At the r²SCAN level, K3YSc2S6 [C2/m] shows a shortest Sc–S distance of 2.63 Å, a shortest Y–S distance of 2.74 Å and a shortest K–S distance of 3.10 Å.

At the r²SCAN level, Ca8Al2Ge [Immm, no. 71] shows a shortest Ca–Ge distance of 3.00 Å, a shortest Ca–Al distance of 3.32 Å and a NN Ca–Ca separation of 3.35 Å.

According to r²SCAN, ScGa5Al [P4/mmm, no. 123] has a shortest Ga–Al distance of 2.61 Å, a NN Ga–Ga separation of 2.77 Å and a shortest Sc–Ga distance of 2.89 Å.

According to r²SCAN, CoSn4 [Ccce, no. 68] has a shortest Co–Sn distance of 2.67 Å.

According to r²SCAN, cubic antiperovskite trisodium oxybromide has a shortest Na–O distance of 2.27 Å and a shortest Na–Br distance of 3.21 Å.

At the r²SCAN level, DyHoTm2N4 [P2/m, no. 10] shows a shortest Tm–N distance of 2.40 Å, a shortest Ho–N distance of 2.42 Å and a shortest Dy–N distance of 2.43 Å.

According to r²SCAN, MgZnGa14 [Cmmm] has a shortest Zn–Ga distance of 2.85 Å, a NN Ga–Ga separation of 2.86 Å and a shortest Mg–Ga distance of 2.91 Å.

At the r2SCAN+rVV10 level, CsNaZrTe3 [Cmcm, no. 63] shows a shortest Zr–Te distance of 2.67 Å, a shortest Na–Te distance of 2.97 Å and a shortest Cs–Te distance of 3.95 Å.

At the r2SCAN+rVV10 level, GaHf4Se8 [R-3m] shows a shortest Hf–Se distance of 2.67 Å and a shortest Ga–Se distance of 2.86 Å.

According to r2SCAN+U, CoV2F9 [C2] has a shortest V–F distance of 1.82 Å and a shortest Co–F distance of 1.99 Å.

At the r²SCAN level, Sc2CuZn2 [C2/m, no. 12] shows a shortest Cu–Zn distance of 2.46 Å and a shortest Sc–Cu distance of 2.74 Å.

According to r²SCAN, RbMgH2F [P4/mmm, no. 123] has a shortest Mg–H distance of 2.04 Å, a shortest Mg–F distance of 2.05 Å and a shortest Rb–F distance of 2.88 Å.

At the r2SCAN+rVV10 level, Pb5GeBr12 [C2/m, no. 12] shows a shortest Ge–Br distance of 2.84 Å and a shortest Pb–Br distance of 3.02 Å.

At the r2SCAN+rVV10 level, Cs2Ac2PaSe6 [C2/m, no. 12] shows a shortest Pa–Se distance of 2.88 Å, a shortest Ac–Se distance of 3.10 Å and a shortest Cs–Se distance of 3.63 Å.

According to r²SCAN, Sr3CuTe2O9 [P-3m1] has a shortest Te–O distance of 1.93 Å, a shortest Cu–O distance of 2.09 Å and a shortest Sr–O distance of 2.83 Å.

According to r²SCAN, MoCr3Pd12 [P4/mmm, no. 123] has a shortest Cr–Pd distance of 2.73 Å, a shortest Mo–Pd distance of 2.73 Å and a NN Pd–Pd separation of 2.73 Å.